Relaxed structures from a DFT study of these cases:
- C on Ga's site with added H near the interface of SiO2 on the polar faces of GaN
- C on Ga's site near the interface of SiO2 on the polar faces of GaN

They can include metastable forms and reference structures, such as a clean host or a free molecule. Learned potentials proposed many of the starting structures, and made any amorphous part.

A periodic cell (CGa78H7N75O73Si33, charge +3, net moment 1 μB), relaxed in r2SCAN:
267
Lattice="11.4786 0 0 -0.4415 11.4701 0 0.483 -0.349 25.1699" pbc="T T T"
N 2.298 8.847 0.409
N 8.466 7.218 0.527
N 4.583 11.122 0.586
N 9.385 4.195 0.703
N 3.235 5.732 0.716
N 0.123 6.475 0.699
N 5.402 8.027 0.675
N 1.868 0.45 0.836
N 1.004 3.463 0.835
N 6.277 4.953 0.775
N 10.697 9.561 0.832
N 10.296 1.187 0.896
N 7.191 1.946 0.87
N 4.105 2.724 0.902
N 7.706 10.36 0.851
Ga 1.876 7.067 1.248
Ga 4.053 9.363 1.204
Ga 3.7 0.888 1.322
Ga 8.056 5.456 1.311
Ga 10.267 7.735 1.25
Ga 7.192 8.561 1.331
Ga 1.018 10.08 1.315
Ga 6.746 0.133 1.37
Ga 8.974 2.44 1.431
Ga 2.755 3.985 1.416
Ga 11.132 4.74 1.361
Ga 4.984 6.24 1.402
Ga 0.546 1.701 1.484
Ga 5.872 3.211 1.461
Ga 9.445 10.892 1.489
N 1.889 7.054 3.236
N 10.244 7.777 3.246
N 4.077 9.328 3.207
N 6.739 0.133 3.338
N 3.672 0.897 3.307
N 2.758 3.972 3.343
N 11.143 4.727 3.318
N 8.065 5.504 3.279
N 4.975 6.266 3.329
N 7.173 8.54 3.3
N 1.014 10.069 3.278
N 0.571 1.679 3.407
N 8.946 2.447 3.385
N 5.86 3.205 3.386
N 9.408 10.849 3.419
Ga 1.903 0.382 3.942
Ga 3.19 5.764 3.921
Ga 0.114 6.524 3.895
Ga 8.509 7.266 3.929
Ga 5.378 8.066 3.91
Ga 2.341 8.821 3.933
Ga 10.736 9.544 3.937
Ga 7.627 10.336 3.944
Ga 10.281 1.176 4.015
Ga 7.179 1.919 3.985
Ga 4.082 2.686 3.972
Ga 0.994 3.471 3.982
Ga 9.38 4.239 3.969
Ga 6.313 4.993 3.961
Ga 4.53 11.087 3.954
N 1.886 0.383 5.897
N 7.171 1.924 5.93
N 4.077 2.703 5.927
N 0.985 3.461 5.917
N 9.364 4.25 5.926
N 6.307 4.995 5.911
N 3.2 5.749 5.862
N 0.107 6.522 5.874
N 8.49 7.28 5.935
N 5.379 8.047 5.918
N 2.347 8.829 5.902
N 10.734 9.554 5.897
N 7.626 10.318 5.942
N 4.541 11.086 5.928
N 10.276 1.16 5.968
Ga 7.141 8.54 6.383
Ga 6.748 0.145 6.542
Ga 3.639 0.906 6.522
Ga 0.592 1.671 6.548
Ga 8.936 2.452 6.531
Ga 5.85 3.214 6.543
Ga 2.737 3.984 6.538
Ga 11.145 4.729 6.529
Ga 4.954 6.235 6.498
Ga 1.893 7.033 6.475
Ga 10.273 7.796 6.535
Ga 9.419 10.821 6.535
Ga 8.042 5.497 6.595
Ga 1.005 10.089 6.555
Ga 4.089 9.327 6.66
N 1.916 7.027 8.404
N 6.792 0.165 8.504
N 3.625 0.955 8.469
N 0.617 1.669 8.51
N 8.93 2.451 8.466
N 5.847 3.243 8.502
N 2.701 4.003 8.489
N 11.136 4.711 8.481
N 4.932 6.154 8.454
N 10.263 7.803 8.503
N 0.969 10.109 8.532
N 9.445 10.812 8.495
N 8.025 5.51 8.584
N 4.051 9.403 8.617
H 5.021 7.132 8.717
N 7.112 8.546 8.768
Ga 10.302 1.194 9.018
Ga 0.175 6.502 9.01
Ga 4.543 11.214 9.043
Ga 7.171 1.98 9.132
Ga 4.045 2.743 9.059
Ga 9.387 4.197 9.145
Ga 2.278 8.794 9.06
Ga 1.918 0.397 9.211
Ga 0.975 3.449 9.184
Ga 3.17 5.748 9.159
Ga 10.75 9.548 9.238
Ga 7.74 10.55 9.246
Ga 6.257 4.981 9.257
Ga 8.658 7.163 9.291
C 6.323 8.389 9.713
N 5.784 8.258 10.811
N 10.287 1.197 10.895
N 4.013 2.736 10.944
N 0.271 6.495 10.875
Ga 4.132 9.369 10.932
N 2.393 8.748 11.023
N 4.598 11.18 11.04
N 7.168 1.941 11.078
N 9.377 4.205 11.086
N 3.249 5.742 11.086
N 0.922 3.419 11.23
N 8.592 7.254 11.231
N 7.834 10.416 11.167
N 1.967 0.388 11.277
N 6.238 4.927 11.285
N 10.836 9.474 11.272
Ga 11.13 4.833 11.638
Ga 6.818 0.161 11.739
Ga 3.782 1.012 11.744
Ga 0.483 1.564 11.737
Ga 8.96 2.405 11.684
Ga 5.748 3.043 11.743
Ga 10.459 7.578 11.749
Ga 9.644 10.946 11.727
Ga 2.72 3.938 11.785
Ga 8.044 5.424 11.823
Ga 1.943 6.995 11.793
Ga 1.173 10.014 11.916
Ga 7.58 8.694 12.004
Ga 4.819 5.887 12.138
O 10.656 6.055 13.082
O 11.009 0.359 13.212
O 4.906 2.02 13.21
H 2.895 4.016 13.302
H 1.744 6.918 13.299
O 8.946 1.969 13.436
O 6.658 -0.166 13.463
O 8.198 5.331 13.596
O 1.466 9.715 13.652
O 4.854 6.451 13.814
O 7.381 8.917 13.75
Si 9.843 0.932 14.284
Si 9.627 5.588 14.286
Si 7.07 10.375 14.454
O 8.525 11.101 14.735
Si 4.968 2.416 14.827
O 6.057 3.641 14.874
O 10.158 4.234 14.948
O 3.162 8.077 14.95
Si 2.381 9.495 14.951
O 3.533 10.651 14.956
Si 3.939 6.69 15.171
O 3.507 2.901 15.316
O 2.862 5.467 15.272
O 9.642 6.831 15.313
O 10.591 1.68 15.493
O 0.993 3.509 15.668
O 6.089 10.242 15.736
O 5.437 1.193 15.754
Si 2.505 4.022 15.925
Si 10.909 3.21 15.952
O 7.387 5.822 16.047
Si 4.714 11.076 15.99
Si 6.785 4.299 16.183
O 1.495 9.583 16.281
Si 8.521 6.936 16.472
O 4.804 6.779 16.561
O 7.911 3.272 16.704
O 8.152 8.506 16.66
O 10.452 9.857 16.842
O 5.624 4.431 17.312
O 10.359 3.369 17.478
O 2.631 4.157 17.502
Si 0.448 9.573 17.485
Si 8.981 9.639 17.496
O 4.198 10.789 17.491
O 8.063 10.959 17.677
Si 5.284 5.922 17.884
O 9.124 6.474 17.899
Si 8.829 3.191 18.054
O 0.493 8.14 18.258
O 0.857 10.751 18.531
O 6.612 6.416 18.711
O 8.595 1.802 18.823
Si 2.737 4.897 18.918
O 4.069 5.826 18.939
Si 4.843 -0.144 19.004
Si 7.974 0.321 18.983
O 9.337 9.18 19.016
O 6.378 0.338 19.119
O 8.356 4.346 19.096
Si 8.144 5.953 19.087
O 3.922 1.18 19.224
O 1.459 5.834 19.216
Si 0.969 7.33 19.578
O 2.864 3.673 19.945
Si 1.117 -0.137 20.033
O 4.012 10.114 20.04
O 1.504 1.431 20.138
Si 2.987 2.095 20.185
O 2.221 8.122 20.233
O 8.082 11.063 20.333
Si 9.366 10.091 20.363
O 8.599 6.58 20.501
O 10.64 11.073 20.504
O 11.22 7.179 20.645
Si 2.829 9.441 20.934
O 1.668 10.566 21.064
Si 9.763 7.375 21.299
O 9.401 8.944 21.492
O 3.702 2.076 21.64
O 5.479 0.095 22.285
O 3.216 9.008 22.477
Si 4.649 1.394 22.691
O 9.714 6.787 22.849
O 5.858 2.289 23.379
O 5.686 8.944 23.374
O 11.127 4.519 23.53
O 1.165 7.57 23.459
O 9.724 2.213 23.647
O 4.975 4.34 23.572
O 8.462 4.49 23.593
O 2.367 4.946 23.565
O 1.087 1.179 23.726
O 6.987 6.511 23.675
O 4.347 6.802 23.733
O 7.762 -0.253 23.818
Si 2.246 8.696 23.756
O 9.886 10.621 23.825
Ga 5.581 10.682 23.781
O 3.672 0.846 23.894
Ga 0.802 5.843 23.902
O 8.233 8.612 23.85
O 1.49 10.139 23.89
Si 9.834 3.753 24.05
Ga 6.722 4.472 24.002
Si 8.578 7.05 23.956
Ga 10.819 0.871 24.083
Si 3.798 5.313 24.102
Si 5.732 7.561 24.08
Si 2.232 0.212 24.247
Si 8.42 10.154 24.245
H 7.701 1.558 25.015
H 1.484 3.064 24.981
H 11.129 9.339 24.985
H 4.657 2.408 25.056

A periodic cell (CGa78H7N75O73Si33, charge +4), relaxed in r2SCAN:
267
Lattice="11.4786 0 0 -0.4415 11.4701 0 0.483 -0.349 25.1699" pbc="T T T"
N 2.292 8.852 0.418
N 8.451 7.21 0.508
N 4.585 11.121 0.59
N 9.374 4.191 0.689
N 6.244 4.893 0.723
N 3.213 5.735 0.692
N 0.107 6.483 0.691
N 5.4 8.019 0.669
N 1.878 0.465 0.834
N 0.998 3.474 0.838
N 10.699 9.564 0.819
N 7.715 10.364 0.843
N 10.307 1.193 0.894
N 7.189 1.94 0.877
N 4.094 2.728 0.936
Ga 8.011 5.439 1.248
Ga 1.865 7.064 1.23
Ga 10.248 7.737 1.228
Ga 4.057 9.354 1.18
Ga 3.703 0.891 1.321
Ga 11.114 4.747 1.341
Ga 4.984 6.206 1.338
Ga 7.194 8.557 1.294
Ga 1.015 10.095 1.295
Ga 6.753 0.129 1.352
Ga 8.972 2.441 1.414
Ga 2.748 4 1.415
Ga 0.557 1.71 1.48
Ga 5.865 3.195 1.492
Ga 9.453 10.896 1.474
N 8.047 5.495 3.245
N 1.884 7.047 3.232
N 10.247 7.781 3.236
N 4.075 9.329 3.208
N 6.743 0.14 3.323
N 3.662 0.902 3.314
N 11.137 4.731 3.313
N 4.968 6.244 3.285
N 7.183 8.544 3.272
N 1.007 10.077 3.273
N 0.572 1.681 3.411
N 8.946 2.444 3.378
N 5.853 3.195 3.414
N 2.752 3.978 3.354
N 9.415 10.855 3.409
Ga 5.395 8.035 3.825
Ga 1.9 0.383 3.947
Ga 9.368 4.244 3.946
Ga 3.195 5.767 3.918
Ga 0.108 6.525 3.886
Ga 8.509 7.253 3.885
Ga 2.322 8.815 3.882
Ga 10.731 9.544 3.93
Ga 7.63 10.344 3.913
Ga 4.538 11.107 3.904
Ga 10.281 1.18 4.01
Ga 7.183 1.919 3.985
Ga 4.071 2.687 3.982
Ga 0.987 3.478 3.978
Ga 6.304 4.993 3.952
N 5.405 8.021 5.836
N 1.887 0.378 5.918
N 7.169 1.929 5.933
N 4.066 2.693 5.949
N 0.981 3.461 5.923
N 9.357 4.255 5.911
N 6.29 4.999 5.911
N 3.203 5.756 5.879
N 0.11 6.53 5.883
N 8.496 7.27 5.893
N 2.333 8.824 5.894
N 10.737 9.558 5.904
N 7.624 10.344 5.908
N 4.548 11.109 5.906
N 10.276 1.167 5.969
Ga 7.174 8.553 6.309
Ga 4.108 9.32 6.333
Ga 3.637 0.899 6.542
Ga 8.934 2.461 6.528
Ga 5.845 3.216 6.547
Ga 2.732 3.984 6.545
Ga 11.135 4.731 6.518
Ga 4.956 6.241 6.526
Ga 1.891 7.026 6.486
Ga 10.257 7.797 6.529
Ga 9.412 10.829 6.527
Ga 6.755 0.16 6.55
Ga 0.586 1.672 6.559
Ga 8.03 5.501 6.578
Ga 1.002 10.088 6.566
N 1.916 7.032 8.434
N 6.787 0.199 8.526
N 3.637 0.879 8.507
N 0.611 1.654 8.526
N 8.927 2.469 8.464
N 5.829 3.222 8.504
N 2.686 3.984 8.502
N 11.127 4.714 8.475
N 4.917 6.126 8.496
N 10.194 7.813 8.502
N 6.91 8.667 8.523
N 4.529 9.293 8.508
N 9.431 10.813 8.492
N 7.992 5.523 8.557
C 5.701 8.915 8.587
N 1.02 10.08 8.562
H 5.105 7.017 8.942
Ga 10.282 1.198 9.032
Ga 0.114 6.505 9.007
Ga 4.035 2.732 9.081
Ga 9.367 4.222 9.143
Ga 7.18 2.009 9.157
Ga 0.953 3.444 9.205
Ga 3.156 5.719 9.212
Ga 10.713 9.549 9.249
Ga 4.604 11.319 9.228
Ga 1.904 0.398 9.27
Ga 6.249 4.949 9.283
Ga 8.548 7.184 9.296
Ga 2.136 8.709 9.253
Ga 7.722 10.549 9.269
N 10.226 1.18 10.905
N 0.223 6.542 10.871
N 3.981 2.753 10.966
N 7.124 1.962 11.101
N 9.35 4.22 11.075
N 3.221 5.759 11.14
N 2.404 8.809 11.106
N 4.541 11.153 11.137
N 0.885 3.434 11.232
N 8.497 7.282 11.201
N 7.741 10.372 11.157
N 1.929 0.415 11.309
N 6.206 4.949 11.273
N 10.794 9.491 11.273
Ga 11.096 4.855 11.633
N 5.487 8.049 11.555
Ga 4.18 9.318 11.55
Ga 8.926 2.426 11.693
Ga 10.351 7.602 11.737
Ga 9.546 10.916 11.746
Ga 6.805 0.181 11.776
Ga 3.746 1.055 11.811
Ga 0.418 1.573 11.755
Ga 5.714 3.118 11.77
Ga 2.708 3.984 11.812
Ga 8 5.442 11.809
Ga 1.897 6.996 11.804
Ga 4.926 6.271 12.026
Ga 7.252 8.617 11.978
Ga 1.099 10.056 11.955
O 10.62 6.087 13.06
O 10.97 0.353 13.209
O 4.887 2.023 13.223
H 2.711 3.922 13.344
H 1.659 6.963 13.318
O 8.928 1.986 13.443
O 6.213 11.242 13.483
O 8.191 5.315 13.583
O 7.568 8.963 13.739
O 1.496 9.753 13.669
O 4.803 6.26 13.859
Si 9.83 0.958 14.298
Si 9.612 5.596 14.277
Si 7.125 10.349 14.473
Si 4.98 2.409 14.846
O 8.518 11.156 14.801
O 6.075 3.621 14.883
O 10.189 4.254 14.931
O 3.16 8.039 14.873
Si 2.403 9.474 14.964
O 3.584 10.599 14.967
Si 3.931 6.648 15.171
O 3.524 2.896 15.347
O 2.808 5.458 15.31
O 9.637 6.834 15.305
O 10.591 1.704 15.495
O 5.453 1.169 15.748
O 0.999 3.482 15.707
O 6.126 10.209 15.75
Si 10.905 3.229 15.962
Si 2.501 3.994 15.957
O 7.371 5.852 16.036
Si 4.758 11.051 16.004
Si 6.787 4.32 16.18
O 1.545 9.543 16.31
Si 8.523 6.95 16.467
O 4.759 6.788 16.581
O 7.919 3.308 16.713
O 8.188 8.528 16.669
O 10.502 9.867 16.858
O 5.619 4.45 17.303
O 10.358 3.399 17.485
O 2.653 4.157 17.53
Si 0.49 9.579 17.515
Si 9.026 9.651 17.507
O 4.235 10.787 17.506
O 8.113 10.976 17.689
Si 5.283 5.933 17.894
O 9.122 6.472 17.889
Si 8.83 3.217 18.067
O 0.522 8.153 18.3
O 0.912 10.774 18.541
O 6.614 6.436 18.705
O 8.603 1.824 18.829
Si 4.887 -0.159 19.026
Si 8.018 0.331 18.996
Si 2.754 4.894 18.95
O 4.079 5.83 18.961
O 9.382 9.194 19.027
O 6.423 0.311 19.134
O 8.352 4.365 19.114
Si 8.146 5.973 19.088
O 1.467 5.819 19.236
O 3.979 1.167 19.265
Si 0.991 7.318 19.608
O 2.9 3.663 19.963
O 4.051 10.086 20.044
Si 1.176 -0.134 20.056
O 1.599 1.42 20.234
Si 3.081 2.095 20.249
O 2.264 8.087 20.251
O 8.138 11.085 20.347
Si 9.418 10.106 20.374
O 8.607 6.62 20.487
O 10.69 11.092 20.508
O 11.242 7.165 20.673
Si 2.869 9.414 20.941
O 1.699 10.523 21.072
Si 9.777 7.381 21.306
O 9.455 8.959 21.503
O 3.872 2.154 21.664
O 5.471 0.102 22.296
O 3.248 8.986 22.484
Si 4.787 1.479 22.766
O 9.695 6.769 22.844
O 5.709 8.956 23.383
O 5.971 2.298 23.537
O 4.93 4.469 23.467
O 11.082 4.545 23.523
O 2.322 5.008 23.542
O 1.137 7.619 23.476
O 9.739 2.205 23.637
O 8.388 4.429 23.602
O 6.976 6.538 23.647
O 1.123 1.203 23.726
O 7.776 -0.243 23.813
O 4.292 6.881 23.758
O 8.271 8.627 23.84
Si 2.265 8.705 23.76
O 9.909 10.639 23.832
Ga 5.593 10.689 23.777
O 3.72 0.919 23.911
Ga 6.636 4.091 23.938
Ga 0.753 5.879 23.879
Si 8.536 7.044 23.929
O 1.56 10.175 23.884
Si 9.797 3.754 24.028
Ga 10.855 0.886 24.063
Si 3.761 5.369 24.067
Si 5.739 7.55 24.059
Si 2.287 0.251 24.237
Si 8.437 10.164 24.234
H 7.672 1.561 25.021
H 1.485 3.073 24.982
H 11.128 9.341 24.971
H 4.66 2.41 25.091

A periodic cell (CGa78H7N75O73Si33, charge +4), relaxed in r2SCAN:
267
Lattice="11.4786 0 0 -0.4415 11.4701 0 0.483 -0.349 25.1699" pbc="T T T"
N 2.307 8.855 0.432
N 8.46 7.215 0.52
N 4.598 11.124 0.612
N 9.381 4.196 0.707
N 6.255 4.898 0.743
N 3.223 5.742 0.719
N 0.116 6.492 0.716
N 5.41 8.021 0.686
N 10.713 9.568 0.846
N 1.895 0.466 0.852
N 10.314 1.19 0.913
N 7.2 1.933 0.893
N 4.105 2.725 0.949
N 1.005 3.476 0.851
N 7.723 10.364 0.86
Ga 4.071 9.355 1.21
Ga 8.022 5.451 1.272
Ga 1.875 7.076 1.259
Ga 10.25 7.742 1.26
Ga 7.2 8.557 1.322
Ga 1.034 10.094 1.322
Ga 6.763 0.122 1.39
Ga 3.719 0.887 1.354
Ga 8.981 2.445 1.428
Ga 2.758 4.001 1.426
Ga 11.124 4.753 1.359
Ga 4.995 6.216 1.366
Ga 0.566 1.71 1.492
Ga 5.877 3.195 1.5
Ga 9.456 10.894 1.503
N 4.099 9.322 3.225
N 3.687 0.889 3.341
N 11.153 4.735 3.327
N 8.065 5.509 3.267
N 4.984 6.251 3.31
N 1.899 7.059 3.259
N 10.248 7.781 3.266
N 7.191 8.542 3.287
N 1.036 10.067 3.297
N 6.76 0.126 3.357
N 0.588 1.678 3.422
N 8.961 2.448 3.389
N 5.871 3.19 3.419
N 2.767 3.972 3.363
N 9.424 10.847 3.435
Ga 3.207 5.765 3.93
Ga 0.123 6.532 3.913
Ga 5.417 8.043 3.899
Ga 2.369 8.819 3.948
Ga 1.919 0.377 3.968
Ga 10.295 1.175 4.026
Ga 7.2 1.908 4
Ga 4.09 2.678 3.995
Ga 1 3.475 3.993
Ga 9.383 4.251 3.964
Ga 6.323 4.989 3.961
Ga 8.503 7.273 3.955
Ga 10.756 9.542 3.957
Ga 7.643 10.315 3.976
Ga 4.555 11.078 3.964
N 1.906 0.375 5.928
N 7.193 1.927 5.939
N 0.991 3.458 5.932
N 9.376 4.265 5.923
N 6.314 4.984 5.909
N 3.208 5.744 5.879
N 0.127 6.538 5.899
N 5.425 8.008 5.882
N 2.406 8.83 5.949
N 10.774 9.557 5.92
N 4.572 11.079 5.949
N 10.293 1.167 5.977
N 4.085 2.685 5.953
N 8.481 7.303 5.95
N 7.644 10.317 5.951
Ga 3.662 0.885 6.549
Ga 8.955 2.469 6.537
Ga 5.865 3.21 6.549
Ga 2.744 3.976 6.548
Ga 11.153 4.742 6.536
Ga 4.969 6.224 6.504
Ga 1.913 7.036 6.506
Ga 9.436 10.822 6.541
Ga 6.782 0.153 6.562
Ga 0.604 1.667 6.569
Ga 8.043 5.516 6.594
Ga 10.261 7.804 6.553
Ga 7.132 8.562 6.566
Ga 4.193 9.294 6.579
Ga 1.046 10.077 6.592
N 1.945 7.042 8.45
N 6.821 0.197 8.521
N 3.662 0.876 8.505
N 0.633 1.652 8.53
N 8.954 2.486 8.467
N 5.849 3.214 8.503
N 2.699 3.969 8.499
N 11.15 4.733 8.491
N 4.921 6.083 8.459
N 10.202 7.82 8.516
N 9.48 10.812 8.496
N 8 5.538 8.572
N 6.93 8.647 8.621
N 4.503 9.255 8.65
N 1.099 10.06 8.582
H 5.112 7.009 8.815
Ga 10.298 1.197 9.027
Ga 0.135 6.542 9.016
Ga 7.206 1.995 9.136
Ga 4.056 2.714 9.065
Ga 9.379 4.252 9.144
Ga 0.963 3.445 9.2
Ga 3.165 5.71 9.176
Ga 8.445 7.299 9.236
Ga 2.389 8.744 9.19
Ga 10.783 9.541 9.237
Ga 7.736 10.473 9.198
Ga 4.627 11.246 9.156
Ga 1.932 0.39 9.263
Ga 6.264 4.946 9.252
C 5.692 8.75 9.312
N 5.656 8.512 10.631
N 10.265 1.221 10.898
N 3.993 2.767 10.948
N 0.242 6.547 10.883
N 7.158 1.988 11.077
N 9.356 4.241 11.08
N 3.209 5.757 11.108
N 2.418 8.797 11.123
N 7.809 10.456 11.12
N 4.565 11.237 11.113
N 0.893 3.44 11.242
N 8.507 7.291 11.179
N 1.949 0.416 11.313
N 6.213 4.946 11.279
N 10.814 9.498 11.264
Ga 4.138 9.435 11.366
Ga 11.103 4.868 11.636
Ga 6.844 0.213 11.736
Ga 8.952 2.442 11.687
Ga 10.359 7.611 11.713
Ga 9.595 10.954 11.708
Ga 3.751 1.073 11.802
Ga 0.446 1.578 11.762
Ga 5.735 3.069 11.75
Ga 2.689 3.95 11.79
Ga 8.018 5.473 11.803
Ga 1.899 7.008 11.813
Ga 7.345 8.701 11.789
Ga 1.105 10.053 11.957
Ga 4.797 5.889 12.136
O 10.603 6.09 13.059
O 11.002 0.364 13.196
O 4.868 2.044 13.214
H 2.869 4.005 13.312
H 1.712 6.912 13.327
O 8.908 1.937 13.421
O 6.618 -0.112 13.455
O 8.166 5.321 13.577
O 7.2 8.919 13.577
O 1.438 9.726 13.679
O 4.806 6.47 13.806
Si 9.811 0.9 14.263
Si 9.593 5.583 14.267
Si 7.023 10.343 14.374
O 8.511 11.027 14.639
Si 4.947 2.418 14.838
O 6.023 3.653 14.869
O 10.153 4.217 14.89
O 3.538 10.63 14.941
O 3.102 8.061 14.95
Si 2.359 9.503 14.975
Si 3.898 6.682 15.171
O 3.481 2.885 15.325
O 2.829 5.446 15.257
O 9.622 6.809 15.31
O 10.531 1.658 15.485
O 5.427 1.187 15.745
O 0.965 3.472 15.654
O 6.084 10.224 15.693
Si 10.872 3.193 15.923
Si 2.467 4.001 15.925
O 7.351 5.841 16.038
Si 4.721 11.066 15.979
Si 6.758 4.314 16.176
O 1.508 9.616 16.321
Si 8.502 6.94 16.465
O 4.759 6.773 16.56
O 8.162 8.519 16.639
O 7.888 3.289 16.686
O 10.463 9.879 16.847
O 5.598 4.434 17.306
O 10.331 3.382 17.447
O 2.594 4.162 17.498
Si 0.449 9.607 17.518
Si 8.984 9.649 17.486
O 4.21 10.785 17.483
O 8.06 10.967 17.658
Si 5.257 5.92 17.887
O 9.096 6.482 17.893
Si 8.806 3.203 18.036
O 0.499 8.173 18.291
O 0.853 10.797 18.556
O 6.584 6.421 18.706
O 8.579 1.812 18.801
Si 2.71 4.886 18.924
O 4.039 5.82 18.936
Si 4.848 -0.156 19.004
Si 7.977 0.326 18.971
O 9.346 9.2 19.009
O 6.382 0.323 19.119
O 8.332 4.353 19.083
Si 8.12 5.96 19.083
O 3.93 1.164 19.242
O 1.429 5.821 19.216
Si 0.963 7.323 19.593
O 2.856 3.656 19.941
O 4.013 10.094 20.029
Si 1.136 -0.136 20.081
Si 3.057 2.094 20.247
O 2.245 8.076 20.239
O 1.579 1.41 20.282
O 8.096 11.082 20.322
Si 9.376 10.104 20.363
O 8.585 6.592 20.488
O 10.648 11.087 20.531
O 11.214 7.18 20.66
Si 2.844 9.405 20.932
O 1.658 10.495 21.076
Si 9.747 7.376 21.298
O 9.399 8.95 21.486
O 3.887 2.16 21.642
O 5.466 0.103 22.314
O 3.241 8.971 22.469
Si 4.787 1.49 22.762
O 9.683 6.774 22.841
O 5.697 8.965 23.409
O 5.978 2.308 23.531
O 4.932 4.471 23.497
O 11.085 4.561 23.545
O 1.138 7.629 23.496
O 8.394 4.435 23.62
O 2.324 5.013 23.573
O 9.75 2.212 23.657
O 6.976 6.541 23.662
O 7.787 -0.238 23.826
O 1.125 1.203 23.752
O 4.293 6.887 23.777
Si 2.278 8.707 23.764
O 9.917 10.634 23.847
Ga 5.602 10.703 23.796
O 3.718 0.952 23.915
Ga 0.758 5.891 23.903
Si 8.537 7.049 23.94
O 8.267 8.631 23.855
O 1.59 10.184 23.894
Si 9.804 3.761 24.045
Ga 6.642 4.099 23.952
Ga 10.857 0.882 24.081
Si 3.764 5.376 24.093
Si 5.742 7.557 24.078
Si 2.3 0.26 24.254
Si 8.443 10.165 24.251
H 7.684 1.54 25.037
H 1.489 3.078 24.995
H 11.141 9.342 24.998
H 4.661 2.396 25.103
